Relaxed structures from a DFT study of these cases:
- bis(2,4-dimethylpentadienyl)ruthenium adsorbed on bare Co(0001)
- the reaction Ru(dmpd)2 → Ru(dmpd)* + dmpd* (Ru(dmpd)2 = bis(2,4-dimethylpentadienyl)ruthenium) on bare Co(0001)
- the reaction Ru(dmpd)2 → C14H21Ru* + H* (by C-H scission; Ru(dmpd)2 = bis(2,4-dimethylpentadienyl)ruthenium) on bare Co(0001)

They can include metastable forms and reference structures, such as a clean host or a free molecule. Learned potentials proposed many of the starting structures, and made any amorphous part.

A slab (C14Co112H22Ru, net moment 200.4 μB), relaxed in r2SCAN+rVV10 with the first 56 atoms held:
149
Lattice="13.0347 0 0 -6.5174 11.2884 0 0 0 27.5" pbc="T T F"
Co 3.724 0.538 6
Co 10.242 0.538 6
Co -0.466 1.344 6
Co 6.052 1.344 6
Co 1.862 2.15 6
Co 8.38 2.15 6
Co 4.19 2.956 6
Co 10.707 2.956 6
Co 0 3.763 6
Co 6.517 3.763 6
Co 2.328 4.569 6
Co 8.845 4.569 6
Co -1.862 5.375 6
Co 4.655 5.375 6
Co 0.466 6.182 6
Co 6.983 6.182 6
Co -3.724 6.988 6
Co 2.793 6.988 6
Co -1.397 7.794 6
Co 5.121 7.794 6
Co 0.931 8.601 6
Co 7.448 8.601 6
Co -3.259 9.407 6
Co 3.259 9.407 6
Co -0.931 10.213 6
Co 5.586 10.213 6
Co -5.121 11.02 6
Co 1.397 11.02 6
Co 5.121 0.269 8.001
Co 11.638 0.269 8.001
Co 0.931 1.075 8.001
Co 7.448 1.075 8.001
Co 3.259 1.881 8.001
Co 9.776 1.881 8.001
Co -0.931 2.688 8.001
Co 5.586 2.688 8.001
Co 1.397 3.494 8.001
Co 7.914 3.494 8.001
Co 3.724 4.3 8.001
Co 10.242 4.3 8.001
Co -0.466 5.107 8.001
Co 6.052 5.107 8.001
Co 1.862 5.913 8.001
Co 8.38 5.913 8.001
Co -2.328 6.719 8.001
Co 4.19 6.719 8.001
Co 0 7.526 8.001
Co 6.517 7.526 8.001
Co -4.19 8.332 8.001
Co 2.328 8.332 8.001
Co -1.862 9.138 8.001
Co 4.655 9.138 8.001
Co 0.466 9.945 8.001
Co 6.983 9.945 8.001
Co -3.724 10.751 8.001
Co 2.793 10.751 8.001
Co 3.736 0.538 10.049
Co 1.862 2.141 10.043
Co 6.521 3.762 10.046
Co 6.975 6.176 10.039
Co -1.401 7.784 10.049
Co 7.436 8.594 10.026
Co -3.252 9.408 10.038
Co 5.571 10.226 10.041
Co -5.119 11.018 10.035
Co 10.238 0.567 10.097
Co 6.06 1.348 10.055
Co -0.471 1.366 10.087
Co 8.41 2.149 10.081
Co 4.192 2.959 10.053
Co -0.016 3.757 10.122
Co 2.32 4.563 10.051
Co 8.86 4.568 10.079
Co -1.861 5.36 10.124
Co 4.644 5.377 10.052
Co 0.446 6.159 10.073
Co -3.727 6.985 10.055
Co 2.781 6.985 10.057
Co 5.104 7.795 10.051
Co 0.928 8.594 10.054
Co 3.249 9.408 10.053
Co -0.925 10.214 10.055
Co 1.394 11.018 10.052
Co 10.714 2.968 10.208
Co -4.207 8.391 11.932
Co 6.983 9.905 11.921
Co 11.64 0.239 11.997
Co 5.131 0.269 11.985
Co 0.978 1.04 11.976
Co 7.445 1.065 11.971
Co 3.284 1.873 11.962
Co 5.588 2.685 11.977
Co 1.441 3.482 11.966
Co 7.879 3.482 11.965
Co 3.73 4.298 11.978
Co 6.029 5.108 11.959
Co 1.853 5.909 11.971
Co 8.329 5.946 11.978
Co 4.177 6.717 11.985
Co -2.354 6.763 11.996
Co -0.002 7.521 11.96
Co 6.484 7.525 11.959
Co 2.318 8.319 11.985
Co -1.85 9.145 11.967
Co 4.638 9.139 11.966
Co 0.465 9.941 11.981
Co 2.788 10.74 11.964
Co -3.701 10.751 11.958
Co -0.47 5.064 12.096
Co 9.777 1.926 12.176
Co -0.89 2.659 12.213
Co 10.193 4.39 12.186
H 8.484 6.405 13.63
H 0.794 0.542 13.691
C -0.216 1.087 13.659
C 9.506 5.839 13.654
H 12.098 0.27 13.908
H -2.8 6.663 13.873
H 10.162 0.868 13.966
H -0.933 6.189 14.055
H 1.603 3.242 14.214
H 7.632 3.806 14.269
C 9.867 1.696 14.63
Ru -1.906 3.539 14.597
H 8.786 1.759 14.732
C -0.169 2.08 14.75
C -0.638 5.375 14.719
C 9.395 4.955 14.826
H 0.443 5.298 14.804
C 1.212 2.624 15.034
C 8.007 4.43 15.091
H 1.928 1.804 15.164
H 7.296 5.26 15.185
C 10.584 1.87 15.859
C -1.041 2.057 15.879
H 1.224 3.242 15.93
C -1.356 5.158 15.936
H 7.965 3.834 16.001
C -2.767 4.982 15.951
H -0.621 2.367 16.833
H 9.846 4.652 16.898
H 8.828 2.253 17.054
H 0.393 4.715 17.121
C 9.848 1.887 17.169
C -0.625 5.081 17.248
H 9.776 0.86 17.542
H -0.549 6.09 17.663
H 10.359 2.48 17.929
H -1.142 4.459 17.981

A slab (C14Co112H22Ru, net moment 200 μB), relaxed in r2SCAN+rVV10 with the first 56 atoms held:
149
Lattice="13.0347 0 0 -6.5174 11.2884 0 0 0 27.5" pbc="T T F"
Co 3.724 0.538 6
Co 10.242 0.538 6
Co -0.466 1.344 6
Co 6.052 1.344 6
Co 1.862 2.15 6
Co 8.38 2.15 6
Co 4.19 2.956 6
Co 10.707 2.956 6
Co 0 3.763 6
Co 6.517 3.763 6
Co 2.328 4.569 6
Co 8.845 4.569 6
Co -1.862 5.375 6
Co 4.655 5.375 6
Co 0.466 6.182 6
Co 6.983 6.182 6
Co -3.724 6.988 6
Co 2.793 6.988 6
Co -1.397 7.794 6
Co 5.121 7.794 6
Co 0.931 8.601 6
Co 7.448 8.601 6
Co -3.259 9.407 6
Co 3.259 9.407 6
Co -0.931 10.213 6
Co 5.586 10.213 6
Co -5.121 11.02 6
Co 1.397 11.02 6
Co 5.121 0.269 8.001
Co 11.638 0.269 8.001
Co 0.931 1.075 8.001
Co 7.448 1.075 8.001
Co 3.259 1.881 8.001
Co 9.776 1.881 8.001
Co -0.931 2.688 8.001
Co 5.586 2.688 8.001
Co 1.397 3.494 8.001
Co 7.914 3.494 8.001
Co 3.724 4.3 8.001
Co 10.242 4.3 8.001
Co -0.466 5.107 8.001
Co 6.052 5.107 8.001
Co 1.862 5.913 8.001
Co 8.38 5.913 8.001
Co -2.328 6.719 8.001
Co 4.19 6.719 8.001
Co 0 7.526 8.001
Co 6.517 7.526 8.001
Co -4.19 8.332 8.001
Co 2.328 8.332 8.001
Co -1.862 9.138 8.001
Co 4.655 9.138 8.001
Co 0.466 9.945 8.001
Co 6.983 9.945 8.001
Co -3.724 10.751 8.001
Co 2.793 10.751 8.001
Co -0.466 1.34 10.05
Co 1.873 2.147 10.048
Co 8.37 2.136 10.046
Co -0.002 3.755 10.039
Co 6.508 3.759 10.048
Co 2.322 4.573 10.049
Co 8.842 4.568 10.044
Co 0.458 6.196 10.044
Co 2.79 6.995 10.05
Co 3.259 9.409 10.049
Co 3.759 0.539 10.108
Co 10.237 0.538 10.053
Co 6.025 1.327 10.108
Co 4.187 2.965 10.059
Co 10.704 2.954 10.054
Co -1.869 5.38 10.052
Co 4.653 5.385 10.052
Co 6.983 6.188 10.051
Co -3.715 6.985 10.056
Co -1.412 7.813 10.09
Co 5.123 7.8 10.058
Co 0.914 8.618 10.08
Co 7.454 8.604 10.05
Co -3.232 9.409 10.072
Co 5.59 10.216 10.059
Co -5.103 11.014 10.052
Co 1.373 11.003 10.07
Co -0.937 10.22 10.234
Co 0.899 1.075 11.942
Co 7.937 3.522 11.937
Co -0.453 5.068 11.931
Co 11.635 0.263 11.985
Co 7.461 1.076 11.989
Co 3.239 1.932 12.001
Co 9.777 1.873 11.973
Co -0.939 2.681 11.978
Co 5.574 2.746 12.001
Co 1.396 3.496 11.966
Co 3.714 4.335 11.975
Co 10.243 4.286 11.969
Co 6.048 5.123 11.968
Co 1.865 5.914 11.958
Co 8.364 5.915 11.972
Co -2.357 6.682 12.02
Co 4.195 6.73 11.978
Co 0.003 7.51 11.983
Co 6.515 7.532 11.981
Co -4.206 8.339 11.957
Co 2.341 8.334 11.963
Co 4.664 9.144 11.98
Co 6.987 9.943 11.975
Co -3.705 10.734 11.994
Co 2.805 10.754 11.961
Co -1.849 9.081 12.196
Co 0.482 9.962 12.197
Co 5.112 0.321 12.381
H 2.474 0.054 13.586
H 7.353 1.764 13.583
C 3.517 0.542 13.68
C 6.239 1.48 13.689
H -2.02 6.492 13.715
H 3.23 1.655 13.793
H 5.744 2.508 13.818
C -1.377 7.452 13.759
H -0.334 7.073 13.851
H 1.273 8.056 14.085
Ru -0.82 10.109 14.477
H -3.9 8.11 14.637
C 1.148 9.014 14.593
H 2.087 9.565 14.61
C 3.895 0.066 15.041
C 6.264 0.845 15.036
C -1.772 8.082 15.014
H 8.395 0.839 15.378
C -3.195 7.822 15.423
H -4.432 10.22 15.388
H -3.325 6.744 15.573
C 5.071 0.466 15.706
C 7.478 1.194 15.857
H 7.56 2.285 15.93
C 0.454 9.034 15.856
C -3.789 10.937 15.898
C -0.882 8.567 16.009
H 2.112 0.531 16.112
H -3.464 8.33 16.345
H 5.118 0.318 16.783
H 7.423 0.794 16.866
H 1.987 10.168 16.859
H -3.468 10.513 16.851
H -1.329 8.752 16.984
C 1.167 9.495 17.096
H 1.602 8.617 17.584
H 0.499 9.974 17.816

A slab (C14Co112H22Ru, net moment 200.3 μB), relaxed in r2SCAN+rVV10 with the first 56 atoms held:
149
Lattice="13.0347 0 0 -6.5174 11.2884 0 0 0 27.5" pbc="T T F"
Co 3.724 0.538 6
Co 10.242 0.538 6
Co -0.466 1.344 6
Co 6.052 1.344 6
Co 1.862 2.15 6
Co 8.38 2.15 6
Co 4.19 2.956 6
Co 10.707 2.956 6
Co 0 3.763 6
Co 6.517 3.763 6
Co 2.328 4.569 6
Co 8.845 4.569 6
Co -1.862 5.375 6
Co 4.655 5.375 6
Co 0.466 6.182 6
Co 6.983 6.182 6
Co -3.724 6.988 6
Co 2.793 6.988 6
Co -1.397 7.794 6
Co 5.121 7.794 6
Co 0.931 8.601 6
Co 7.448 8.601 6
Co -3.259 9.407 6
Co 3.259 9.407 6
Co -0.931 10.213 6
Co 5.586 10.213 6
Co -5.121 11.02 6
Co 1.397 11.02 6
Co 5.121 0.269 8.001
Co 11.638 0.269 8.001
Co 0.931 1.075 8.001
Co 7.448 1.075 8.001
Co 3.259 1.881 8.001
Co 9.776 1.881 8.001
Co -0.931 2.688 8.001
Co 5.586 2.688 8.001
Co 1.397 3.494 8.001
Co 7.914 3.494 8.001
Co 3.724 4.3 8.001
Co 10.242 4.3 8.001
Co -0.466 5.107 8.001
Co 6.052 5.107 8.001
Co 1.862 5.913 8.001
Co 8.38 5.913 8.001
Co -2.328 6.719 8.001
Co 4.19 6.719 8.001
Co 0 7.526 8.001
Co 6.517 7.526 8.001
Co -4.19 8.332 8.001
Co 2.328 8.332 8.001
Co -1.862 9.138 8.001
Co 4.655 9.138 8.001
Co 0.466 9.945 8.001
Co 6.983 9.945 8.001
Co -3.724 10.751 8.001
Co 2.793 10.751 8.001
Co 3.712 0.529 10.072
Co 10.236 0.537 10.062
Co -0.47 1.343 10.057
Co 6.05 1.344 10.053
Co 8.377 2.149 10.064
Co 1.856 2.153 10.058
Co 4.189 2.956 10.056
Co 10.704 2.953 10.062
Co -0.004 3.761 10.063
Co 6.515 3.761 10.066
Co 2.325 4.568 10.063
Co 8.842 4.565 10.058
Co -1.865 5.372 10.056
Co 4.652 5.374 10.064
Co 0.464 6.178 10.058
Co 6.977 6.176 10.059
Co -3.73 6.991 10.065
Co 2.791 6.985 10.063
Co -1.402 7.8 10.071
Co 5.116 7.792 10.058
Co 0.932 8.597 10.058
Co 7.45 8.597 10.066
Co -3.26 9.411 10.115
Co 3.254 9.406 10.061
Co -0.938 10.203 10.069
Co 5.582 10.213 10.053
Co -5.114 11.017 10.075
Co 1.394 11.02 10.058
Co 5.131 0.283 11.96
Co 11.629 0.272 11.98
Co 0.916 1.091 11.976
Co 7.45 1.076 11.987
Co 3.26 1.903 11.969
Co 9.773 1.88 11.991
Co -0.938 2.69 11.989
Co 5.585 2.689 11.989
Co 1.393 3.498 11.988
Co 7.911 3.49 11.991
Co 3.722 4.305 11.99
Co 10.237 4.291 11.983
Co -0.464 5.101 11.986
Co 6.046 5.101 11.992
Co 1.864 5.91 11.99
Co 8.369 5.896 11.976
Co -2.326 6.699 11.968
Co 4.186 6.717 11.99
Co 0.015 7.514 11.976
Co 6.501 7.512 11.975
Co -4.208 8.31 12.018
Co 2.329 8.329 11.988
Co -1.841 9.127 12.043
Co 4.646 9.135 11.981
Co 0.482 9.948 11.972
Co 6.96 9.944 11.967
Co 2.795 10.751 11.989
Co -3.742 10.772 12.066
H -3.099 10.871 13.911
H -1.758 9.758 14.011
H -2.48 6.007 14.436
H 6.203 9.832 14.386
C -3.956 10.871 14.601
H 2.124 0.562 14.761
C -1.775 8.973 14.778
C -4.224 8.406 14.94
C -4.756 9.738 14.923
C -2.845 8.042 14.962
H -0.781 8.61 15.018
H 8.111 7.619 15.208
C -2.519 6.627 15.346
C 6.833 9.92 15.286
H 6.658 10.916 15.695
H -1.537 6.563 15.814
H -3.271 6.187 16.003
H 6.493 9.166 15.996
Ru -3.094 9.763 16.314
H 4.915 0.899 16.516
H 2.865 1.983 16.468
C 4.584 0.095 17.167
H 1.408 1.313 17.229
C 2.477 1.485 17.357
C 3.243 0.221 17.643
H -1.145 10.977 17.782
H -2.012 7.654 17.925
C -2.21 8.718 18.015
H 2.609 2.175 18.196
H 8.707 7.074 18.151
C -3.994 10.429 18.225
H 7.448 8.309 18.339
C -3.558 9.069 18.309
H -1.384 9.279 18.428
H -5.048 10.609 18.418
C -4.579 8.016 18.638
H 8.448 7.83 19.717

A slab (C14Co112H22Ru, net moment 200.3 μB), relaxed in r2SCAN+rVV10 with the first 56 atoms held:
149
Lattice="13.0347 0 0 -6.5174 11.2884 0 0 0 27.5" pbc="T T F"
Co 3.724 0.538 6
Co 10.242 0.538 6
Co -0.466 1.344 6
Co 6.052 1.344 6
Co 1.862 2.15 6
Co 8.38 2.15 6
Co 4.19 2.956 6
Co 10.707 2.956 6
Co 0 3.763 6
Co 6.517 3.763 6
Co 2.328 4.569 6
Co 8.845 4.569 6
Co -1.862 5.375 6
Co 4.655 5.375 6
Co 0.466 6.182 6
Co 6.983 6.182 6
Co -3.724 6.988 6
Co 2.793 6.988 6
Co -1.397 7.794 6
Co 5.121 7.794 6
Co 0.931 8.601 6
Co 7.448 8.601 6
Co -3.259 9.407 6
Co 3.259 9.407 6
Co -0.931 10.213 6
Co 5.586 10.213 6
Co -5.121 11.02 6
Co 1.397 11.02 6
Co 5.121 0.269 8.001
Co 11.638 0.269 8.001
Co 0.931 1.075 8.001
Co 7.448 1.075 8.001
Co 3.259 1.881 8.001
Co 9.776 1.881 8.001
Co -0.931 2.688 8.001
Co 5.586 2.688 8.001
Co 1.397 3.494 8.001
Co 7.914 3.494 8.001
Co 3.724 4.3 8.001
Co 10.242 4.3 8.001
Co -0.466 5.107 8.001
Co 6.052 5.107 8.001
Co 1.862 5.913 8.001
Co 8.38 5.913 8.001
Co -2.328 6.719 8.001
Co 4.19 6.719 8.001
Co 0 7.526 8.001
Co 6.517 7.526 8.001
Co -4.19 8.332 8.001
Co 2.328 8.332 8.001
Co -1.862 9.138 8.001
Co 4.655 9.138 8.001
Co 0.466 9.945 8.001
Co 6.983 9.945 8.001
Co -3.724 10.751 8.001
Co 2.793 10.751 8.001
Co 3.724 0.537 10.056
Co 10.233 0.539 10.056
Co -0.467 1.347 10.058
Co 6.051 1.344 10.066
Co 1.86 2.146 10.063
Co 8.374 2.153 10.066
Co 4.187 2.95 10.063
Co 10.703 2.957 10.066
Co -0.002 3.762 10.063
Co 6.515 3.762 10.057
Co 2.321 4.564 10.062
Co 8.84 4.57 10.06
Co -1.864 5.37 10.061
Co 4.649 5.371 10.051
Co 0.46 6.18 10.062
Co 6.975 6.195 10.074
Co -3.724 6.986 10.061
Co 2.786 6.988 10.055
Co -1.395 7.793 10.061
Co 5.122 7.793 10.098
Co 0.928 8.601 10.061
Co 7.448 8.588 10.099
Co -3.26 9.404 10.058
Co 3.267 9.404 10.068
Co -0.929 10.215 10.06
Co 5.582 10.212 10.084
Co -5.133 11.008 10.064
Co 1.394 11.021 10.061
Co 5.124 0.268 11.989
Co 11.621 0.313 11.97
Co 0.927 1.066 11.987
Co 7.446 1.079 11.992
Co 3.253 1.875 11.991
Co 9.766 1.889 11.991
Co -0.933 2.697 11.991
Co 5.582 2.685 11.991
Co 1.392 3.49 11.992
Co 7.908 3.5 11.993
Co 3.717 4.284 11.979
Co 10.238 4.301 11.992
Co -0.468 5.103 11.993
Co 6.051 5.103 11.964
Co 1.847 5.905 11.983
Co 8.369 5.914 11.978
Co -2.316 6.709 11.98
Co 4.154 6.681 11.971
Co 0.001 7.523 11.991
Co -4.137 8.327 11.996
Co 2.322 8.334 11.98
Co -1.842 9.142 11.976
Co 4.647 9.147 12.042
Co 0.473 9.947 11.99
Co 6.973 9.93 12.027
Co -3.725 10.761 11.965
Co 2.789 10.753 11.984
Co 6.501 7.54 12.092
C 6.059 8.852 13.835
H -4.412 9.299 13.909
H 5.057 9.302 13.999
H 6.83 9.661 13.986
H 4.659 6.128 14.262
C 6.156 7.642 14.662
C -4.07 8.866 14.863
H 11.638 0.305 14.951
C 4.863 6.934 14.985
H 4.014 7.62 14.956
C 7.348 6.995 15.121
H -2.775 6.166 15.192
C 8.653 7.536 15.247
H -3.103 9.254 15.163
H 7.191 6.027 15.589
H 0.809 0.545 15.704
H 3.935 10.55 15.762
C 4.763 11.243 15.924
H 4.917 6.469 15.97
C -3.35 6.708 15.953
Ru 7.179 8.998 16.068
H 10.888 0.835 16.442
H -2.652 7.336 16.505
C -5.824 11.124 16.52
H 9.242 5.975 16.629
C 5.885 10.651 16.733
H -5.131 11.281 17.332
H 4.558 9.169 17.518
C 5.593 9.502 17.531
C -5.091 8.883 18.038
C 6.538 8.59 18.086
H 5.063 7.012 18.247
H -4.437 8.045 18.268
H 6.748 6.481 18.424
H -4.711 9.829 18.401
C 6.042 7.285 18.64
H 5.96 7.358 19.729

A slab (C14Co112H22Ru, net moment 200.5 μB), relaxed in r2SCAN+rVV10 with the first 56 atoms held:
149
Lattice="13.0347 0 0 -6.5174 11.2884 0 0 0 27.5" pbc="T T F"
Co 3.724 0.538 6
Co 10.242 0.538 6
Co -0.466 1.344 6
Co 6.052 1.344 6
Co 1.862 2.15 6
Co 8.38 2.15 6
Co 4.19 2.956 6
Co 10.707 2.956 6
Co 0 3.763 6
Co 6.517 3.763 6
Co 2.328 4.569 6
Co 8.845 4.569 6
Co -1.862 5.375 6
Co 4.655 5.375 6
Co 0.466 6.182 6
Co 6.983 6.182 6
Co -3.724 6.988 6
Co 2.793 6.988 6
Co -1.397 7.794 6
Co 5.121 7.794 6
Co 0.931 8.601 6
Co 7.448 8.601 6
Co -3.259 9.407 6
Co 3.259 9.407 6
Co -0.931 10.213 6
Co 5.586 10.213 6
Co -5.121 11.02 6
Co 1.397 11.02 6
Co 5.121 0.269 8.001
Co 11.638 0.269 8.001
Co 0.931 1.075 8.001
Co 7.448 1.075 8.001
Co 3.259 1.881 8.001
Co 9.776 1.881 8.001
Co -0.931 2.688 8.001
Co 5.586 2.688 8.001
Co 1.397 3.494 8.001
Co 7.914 3.494 8.001
Co 3.724 4.3 8.001
Co 10.242 4.3 8.001
Co -0.466 5.107 8.001
Co 6.052 5.107 8.001
Co 1.862 5.913 8.001
Co 8.38 5.913 8.001
Co -2.328 6.719 8.001
Co 4.19 6.719 8.001
Co 0 7.526 8.001
Co 6.517 7.526 8.001
Co -4.19 8.332 8.001
Co 2.328 8.332 8.001
Co -1.862 9.138 8.001
Co 4.655 9.138 8.001
Co 0.466 9.945 8.001
Co 6.983 9.945 8.001
Co -3.724 10.751 8.001
Co 2.793 10.751 8.001
Co 3.714 0.522 10.039
Co -0.475 1.345 10.045
Co 6.061 1.352 10.039
Co 1.852 2.138 10.047
Co 4.185 2.943 10.043
Co 2.31 4.563 10.038
Co 0.454 6.179 10.048
Co 2.787 6.989 10.037
Co -1.398 7.803 10.044
Co 0.93 8.606 10.042
Co 3.267 9.41 10.042
Co -0.925 10.217 10.035
Co 10.245 0.538 10.056
Co 8.385 2.16 10.054
Co 10.699 2.961 10.056
Co -0.012 3.758 10.054
Co 6.516 3.776 10.051
Co 8.835 4.596 10.072
Co -1.87 5.38 10.05
Co 4.647 5.369 10.057
Co 6.986 6.194 10.117
Co -3.738 7 10.119
Co 5.131 7.784 10.076
Co -3.272 9.383 10.08
Co 5.623 10.201 10.091
Co -5.136 10.985 10.106
Co 1.404 11.03 10.054
Co 7.451 8.591 10.224
Co 5.156 0.311 11.923
Co 3.665 4.243 11.938
Co 11.636 0.279 11.971
Co 0.925 1.074 11.961
Co 7.463 1.088 11.982
Co 3.247 1.869 11.962
Co 9.776 1.892 11.987
Co -0.94 2.684 11.98
Co 5.584 2.691 11.967
Co 1.375 3.485 11.974
Co 7.912 3.502 11.962
Co 10.231 4.303 11.973
Co -0.468 5.093 11.977
Co 6.006 5.077 11.998
Co 1.836 5.904 11.96
Co -2.282 6.71 11.966
Co 4.124 6.697 11.978
Co 0.019 7.526 11.959
Co 2.312 8.338 11.952
Co -1.802 9.159 11.973
Co 4.626 9.159 11.961
Co 0.49 9.962 11.961
Co -3.705 10.769 11.989
Co 2.802 10.76 11.975
Co 8.387 5.957 12.082
Co 6.432 7.454 12.179
Co -4.134 8.338 12.217
Co 6.948 9.884 12.289
H 4.094 6.224 13.636
C 5.251 6.381 13.662
C -2.919 9.583 13.653
H -1.779 9.7 13.697
H 5.629 5.353 13.893
H -3.276 10.612 13.899
H -5.334 10.804 13.924
H 7.529 5.126 14.081
H -2.036 6.915 14.221
H 4.269 8.989 14.242
Ru 7.598 7.941 14.587
C 7.114 10.121 14.577
C 8.098 5.771 14.749
C -3.271 8.644 14.735
H 6.094 10.48 14.697
H 9.132 5.449 14.837
C 5.466 7.264 14.821
C -2.199 7.624 15.043
H 3.398 7.766 15.144
C 4.37 8.269 15.066
H -1.237 8.123 15.209
C -5.316 9.711 15.815
H -2.443 7.037 15.927
C -4.081 9.005 15.853
C 7.506 6.25 15.958
C 6.26 6.936 15.956
H 4.54 8.839 15.978
H -3.816 8.576 16.817
H 5.985 7.412 16.895
H 5.945 10.033 17.002
C 7.028 10.003 17.117
H 9.289 6.032 17.156
C 8.207 6.074 17.276
H -5.696 10.993 17.465
H 7.9 5.116 17.707
H 7.287 9.283 17.895
H 7.956 6.856 17.994

A slab (C14Co112H22Ru, net moment 200.3 μB), relaxed in r2SCAN+rVV10 with the first 56 atoms held:
149
Lattice="13.0347 0 0 -6.5174 11.2884 0 0 0 27.5" pbc="T T F"
Co 3.724 0.538 6
Co 10.242 0.538 6
Co -0.466 1.344 6
Co 6.052 1.344 6
Co 1.862 2.15 6
Co 8.38 2.15 6
Co 4.19 2.956 6
Co 10.707 2.956 6
Co 0 3.763 6
Co 6.517 3.763 6
Co 2.328 4.569 6
Co 8.845 4.569 6
Co -1.862 5.375 6
Co 4.655 5.375 6
Co 0.466 6.182 6
Co 6.983 6.182 6
Co -3.724 6.988 6
Co 2.793 6.988 6
Co -1.397 7.794 6
Co 5.121 7.794 6
Co 0.931 8.601 6
Co 7.448 8.601 6
Co -3.259 9.407 6
Co 3.259 9.407 6
Co -0.931 10.213 6
Co 5.586 10.213 6
Co -5.121 11.02 6
Co 1.397 11.02 6
Co 5.121 0.269 8.001
Co 11.638 0.269 8.001
Co 0.931 1.075 8.001
Co 7.448 1.075 8.001
Co 3.259 1.881 8.001
Co 9.776 1.881 8.001
Co -0.931 2.688 8.001
Co 5.586 2.688 8.001
Co 1.397 3.494 8.001
Co 7.914 3.494 8.001
Co 3.724 4.3 8.001
Co 10.242 4.3 8.001
Co -0.466 5.107 8.001
Co 6.052 5.107 8.001
Co 1.862 5.913 8.001
Co 8.38 5.913 8.001
Co -2.328 6.719 8.001
Co 4.19 6.719 8.001
Co 0 7.526 8.001
Co 6.517 7.526 8.001
Co -4.19 8.332 8.001
Co 2.328 8.332 8.001
Co -1.862 9.138 8.001
Co 4.655 9.138 8.001
Co 0.466 9.945 8.001
Co 6.983 9.945 8.001
Co -3.724 10.751 8.001
Co 2.793 10.751 8.001
Co 3.724 0.536 10.056
Co 10.233 0.539 10.055
Co -0.467 1.346 10.057
Co 6.051 1.344 10.066
Co 1.86 2.146 10.063
Co 8.374 2.153 10.066
Co 4.187 2.95 10.062
Co 10.703 2.956 10.067
Co -0.002 3.761 10.063
Co 6.515 3.761 10.057
Co 2.322 4.564 10.062
Co 8.84 4.57 10.06
Co -1.864 5.37 10.06
Co 4.649 5.371 10.051
Co 0.461 6.18 10.062
Co 6.975 6.195 10.075
Co -3.724 6.986 10.062
Co 2.786 6.987 10.055
Co -1.395 7.792 10.061
Co 5.123 7.792 10.098
Co 0.928 8.601 10.061
Co 7.448 8.587 10.098
Co -3.26 9.404 10.057
Co 3.266 9.403 10.068
Co -0.929 10.215 10.06
Co 5.581 10.211 10.082
Co -5.133 11.008 10.063
Co 1.394 11.02 10.061
Co 5.124 0.268 11.989
Co 11.621 0.311 11.968
Co 0.927 1.066 11.986
Co 7.447 1.078 11.992
Co 3.253 1.875 11.99
Co 9.766 1.888 11.99
Co -0.933 2.695 11.992
Co 5.583 2.685 11.991
Co 1.392 3.489 11.992
Co 7.909 3.5 11.993
Co 3.718 4.283 11.979
Co 10.239 4.301 11.992
Co -0.467 5.102 11.991
Co 6.052 5.102 11.964
Co 1.848 5.904 11.983
Co 8.37 5.914 11.979
Co -2.315 6.708 11.981
Co 4.155 6.68 11.971
Co 0.001 7.522 11.992
Co -4.137 8.329 11.996
Co 2.322 8.333 11.98
Co -1.841 9.141 11.975
Co 4.648 9.145 12.042
Co 0.474 9.946 11.991
Co 6.971 9.93 12.024
Co -3.725 10.76 11.964
Co 2.79 10.752 11.983
Co 6.503 7.539 12.094
C 6.057 8.857 13.835
H -4.424 9.348 13.912
H 5.049 9.292 14
H 6.817 9.676 13.984
H 4.706 6.107 14.261
C 6.173 7.647 14.661
C -4.081 8.928 14.872
H 11.564 0.29 14.96
C 4.893 6.917 14.983
H 4.033 7.587 14.951
C 7.377 7.024 15.126
H -2.735 6.251 15.21
H -3.122 9.335 15.175
C -4.365 7.591 15.255
H 7.238 6.054 15.595
H 0.735 0.57 15.71
H 3.886 10.51 15.774
C 4.699 11.22 15.933
H 4.953 6.455 15.969
C -3.319 6.787 15.968
Ru 7.162 9.023 16.073
H 10.807 0.802 16.454
H -2.631 7.432 16.514
C -5.884 11.146 16.526
H 9.289 6.05 16.649
C 5.834 10.648 16.738
H 1.321 0.032 17.339
H 4.536 9.139 17.518
C 5.563 9.493 17.534
C -5.11 8.922 18.045
C 6.526 8.6 18.088
H 5.087 6.987 18.236
H -4.441 8.097 18.279
H 6.782 6.497 18.429
H -4.75 9.875 18.409
C 6.056 7.284 18.638
H 5.961 7.355 19.726
